Calculated properties

monoclinic HgAl2Se3 (space group #12) was studied in r2SCAN+rVV10, where its mean Bader basin volume (Hg) equals 27.8 Å³, its mean Bader basin volume (Al) equals 6.4 Å³ and its mean Bader basin volume (Se) equals 38.3 Å³.
triclinic AgPd(BF4)F2 (space group #1) was studied in r²SCAN, where its calculated least direct gap equals 1.47 eV.